Calculated properties

With PET-OMat, Reuss's bound at 300 K, on a structure that the potential relaxed and DFT didn't, we obtain for Ca5La4Pd6 (space group R3) a MLIP-predicted bulk modulus (Reuss average) at room temperature of 40.9 GPa.
With a learned potential, Reuss's bound at 300 K, on a structure that the potential relaxed and DFT didn't, we obtain for BaAu4Si (space group P6/mmm) a MLIP-predicted bulk modulus (Reuss average) at room temperature of 90.3 GPa.
With a learned potential, Reuss's bound at 300 K, on a structure that the potential relaxed and DFT didn't, we obtain for La4Ir3 (space group I-43d) a MLIP-predicted bulk modulus (Reuss average) at room temperature of 79 GPa.
Calculations on cubic MgIrAl (space group No. 216) with a learned potential, Reuss's bound at 300 K, on a structure that the potential relaxed and DFT didn't yield a MLIP-predicted bulk modulus (Reuss average) at room temperature of 108.9 GPa.
With PET-OMat, Reuss's bound at 300 K (on a structure that the potential relaxed and DFT didn't), we obtain for hexagonal YbCuAs (space group No. 194) a MLIP-predicted bulk modulus (Reuss average) at room temperature of 88 GPa.
Calculations on ZnZrN2 (space group P63/mmc) with PET-OMAD, Reuss's bound at 300 K (on a structure that the potential relaxed and DFT didn't) yield a MLIP-predicted bulk modulus (Reuss average) at room temperature of 160 GPa.
Calculations on Ni3Ga4Al3 (space group Im-3m) with a learned potential, Reuss's bound at 300 K, on a structure that the potential relaxed and DFT didn't yield a MLIP-predicted bulk modulus (Reuss average) at room temperature of 108.7 GPa.
Calculations on cubic Ca₅Pd₆Ge₆ (space group No. 229) with a learned potential, Reuss's bound at 300 K, on a structure that the potential relaxed and DFT didn't yield a MLIP-predicted bulk modulus (Reuss average) at room temperature of 78 GPa.